## bare Pt(111), Si atom (in C3H9Si; bonded to 3 C, and to Pt of the surface) of reacted SiMe3Cl (split into C3H9Si (on Pt) and Cl (on Pt)), coverage 0.94 per nm²
RPBE ΔSCF on r2SCAN+rVV10 geometries results
remark: its lab check passed, but had no case like this; other products may be lower
binding energy of the Si 2p3/2 photoemission line (zero at the Fermi level, calibrated using one measured line): 99.09 eV

## wz-AlN with a cation-site B concentration of 6.25%, zero external stress, random alloy modelled by one Al45B3N48 SQS
HSE06 on r2SCAN+rVV10 geometries results
remark: this method missed its lab check
computed bandgap energy (counting any defect levels): 5.7 eV

## Co (P63/mmc), cleavage through a sheet of Mg on Co sites in the (0001) plane, 4.78 Mg per nm² or 1 per 4 primitive cells of the plane, neutral cell, cut between atomic planes 1.98 Å apart
PBEsol results
remark: not checked against measurements
change in work of separation per Mg solute atom vs. the undoped crystal, without surface relaxation: -0.66 eV
critical cleavage stress σ_c for rigid separation: 32.2 GPa
relative change in peak traction with respect to the pure crystal: -11.4 %

## orthorhombic ScRuSi (scandium ruthenium silicide) (#62)
r2SCAN results
remark: not checked against measurements
ballistic-limit conductance per cross-sectional area, current crossing the (001) plane: 0.545 ×10¹⁵ S/m²
ballistic-limit conductance per cross-sectional area, current crossing the (100) plane: 0.389 ×10¹⁵ S/m²
ballistic-limit conductance per cross-sectional area, current crossing the (010) plane: 0.669 ×10¹⁵ S/m²
ballistic-limit conductance per cross-sectional area, current crossing the (110) plane: 0.602 ×10¹⁵ S/m²
ballistic-limit conductance per cross-sectional area, current crossing the (101) plane: 0.484 ×10¹⁵ S/m²
ballistic-limit conductance per cross-sectional area, current crossing the (011) plane: 0.658 ×10¹⁵ S/m²

## sinoite (disilicon dinitride oxide), substitutional Fe impurity at the Si site, charge -1, spin 5/2, about C1 symmetry, nucleus: Si with 1 O at 1.63 Å and 3 N at 1.67 to 1.74 Å, 2.99 Å from the atom with the most spin
PBEsol on HSE06 geometries results
atomic spin population (Voronoi partitioning): 0.021 electrons

## amorphous multicomponent oxide with In, Ga and Zn cations in a mole ratio of 1:3:2, O atom (bonded to 3 Ga and 1 Zn; 3.37 Å from the defect) at an O vacancy holding two H (charge 0; as two H on metals; the missing O was bonded to 2 Ga and 1 Zn; nearest metals Ga at 1.7 Å, Zn at 2.0 Å, Ga at 2.0 Å, Ga at 3.1 Å and In at 3.4 Å)
HSE06 on r2SCAN geometries results
remark: such values missed their lab check; a learned potential made the glass
¹⁷O NMR quadrupolar coupling parameter C_Q: -1.11 MHz

## displacement of 3 H2O from aqueous [Sc(H2O)7]³⁺ by one C3H2O4²⁻ ion to form [Sc(C3H2O4)(H2O)4]⁺, ligand, in any protonation state: malonate
r2SCAN-D4/SMD//B3LYP-D4 with 12 explicit outer waters results
remark: the same calculation in ωB97M-V/SMD missed its lab check; the method's mean absolute error on like measurements is 1.9 log units
log10 of the stability constant at 25 °C: 13.3

## homogeneous gas reaction RuO4 + CH3OH → RuO2(OHCH2O)(OH) (addition route)
ωB97X-D3(BJ) results
atomic charge of Ru in the first reactant from Hirshfeld population analysis: 1.07 e
length of the reacting H–C bond in the second reactant: 1.10 Å
second-reactant Mayer bond order for the H–C bond that undergoes reaction: 0.99

## gas-phase reaction SiEt4 → SiHEt3 + C2H4
transition-state theory on CCSD(T)//PBE0-D3(BJ) results
remark: not checked against measurements
decadic logarithm of k∞ in s⁻¹ at a temperature of 200 °C: -27.1
decadic logarithm of k∞ in s⁻¹ at a temperature of 300 °C: -19.9
decadic logarithm of k∞ in s⁻¹ at a temperature of 400 °C: -14.9

## reaction Al(acac)(CH3)* → Al(acac)* + CH3* on Mo(110), acac: acetylacetonate
harmonic transition-state theory on rev-vdW-DF2 results
remark: this method missed its lab check on barriers
log10 of the rate constant of the forward reaction in s⁻¹ at 200 °C: 2.0
log10 of the rate constant of the forward reaction in s⁻¹ at 300 °C: 3.8
log10 of the rate constant of the forward reaction in s⁻¹ at 400 °C: 5.0
300 °C reverse rate constant per site at unit coverages, log10(k/s⁻¹): 4.9

## two-atom system of uncharged Se and Kr in free space, minimum-energy electronic state among those found
scalar-relativistic r2SCAN results
relative energy E_rel of the second-lowest vs. the lowest electronic configuration found at 0.3 Å: 0.92 eV
relative energy E_rel of the second-lowest vs. the lowest electronic configuration found at 0.35 Å: 0.95 eV
relative energy E_rel of the second-lowest vs. the lowest electronic configuration found at 0.4 Å: 0.30 eV
relative energy E_rel of the second-lowest vs. the lowest electronic configuration found at 0.5 Å: 0.95 eV
relative energy E_rel of the second-lowest vs. the lowest electronic configuration found at 0.6 Å: 0.93 eV
relative energy E_rel of the second-lowest vs. the lowest electronic configuration found at 0.7 Å: 0.54 eV

## surface step CCHCHC(CH)CHC* + O* → CCHCHC(C)CHC* + OH* on the (111) face of rhodium
r2SCAN+rVV10//rev-vdW-DF2 results
remark: not checked against measurements; the slab's lower magnetic state isn't used
reaction energy E_rxn, non-interacting separate adsorbates: 0.12 eV

## 3C-silicon carbide (#216), substitutional O impurity at the C site, q = +1, S = 1/2, n_def = 1 × 10²⁰ cm⁻³, no scattering by free electrons or holes
PBEsol (partly with r2SCAN force constants) + T-matrix and Boltzmann transport results
remark: the same calculation in r2SCAN missed its lab check on dopants that give free carriers; the defect's scattering is probably a little low; leaves out scattering by the defect's spin or reorientation
phonon thermal conductivity k_ph at 300 K for a Casimir length of 20 nm: 32.2 W/m·K
phonon thermal conductivity k_ph at 300 K for a Casimir length of 100 nm: 76.6 W/m·K
phonon thermal conductivity k_ph at 300 K for a Casimir length of 1000 nm: 137 W/m·K

## a-Y2O3/a-SiO2 stack, O atom (bonded to 1 Si at 1.65 Å and 3 Y at 2.22 to 2.62 Å; 1.0 Å into the amorphous Y2O3 from the interface) in a stack
PBEsol ΔSCF on HSE06 geometries results
remark: atoms' shifts narrowly missed their lab check; one small model of the interface
O 1s binding energy shift relative to the average inside the amorphous Y2O3: 1.37 eV
initial-state O 1s CLS (vs. a-Y2O3 interior average): 0.59 eV
ΔBE(O 1s) from final-state screening (vs. a-Y2O3 interior average): 0.78 eV

## bare (110) face of tungsten, reaction HfCl4 → HfCl3* + Cl* at a full inhibitor layer of iodoethane (bound by EtI → C2H4* + I* + ½ H2; 2.7 per nm²), less one molecule per cell,, surface cell area 1.48 nm²
optB88-vdW//r2SCAN+rVV10 results
remark: not checked against measurements; the inhibitors move aside, over an unknown barrier; the reference layer relaxed to a lower form
adsorbed-product state energy with respect to the isolated reactants: -1.87 eV

## Cd-doped SrTiO3 perovskite (1 Cd replacing Sr per 4 f.u.), stress-free, space group P1, pseudocubic axes a ≤ b ≤ c
PBEsol results
remark: the same calculation in PBEsol on the r2SCAN+rVV10 structure missed its lab check
high-frequency dielectric constant along a: 6.38
clamped-ion permittivity along the b axis: 6.59
optical permittivity ε_∞ along c: 6.30